Calculated properties

At the HSE06 level, the (100) surface of BaPd$_{2}$Ga (Pmmn, No. 59) (8.7 Å thick layer) shows a work function of 2.96 eV.